Calculated properties

With DD-r2SCAN, we obtain for a Hg_Hf center in baddeleyite-type HfO2 (spin-polarized, total moment 1 μB at charge state -3 and 0 μB at charge state -4, not the lowest-energy structure but a metastable one at charge state -4) (remark: one charge is never the lowest (negative U); the host also self-traps holes; such values missed their lab check) a vertical emission energy if radiative (hole capture at charge -4) of 3.46 eV.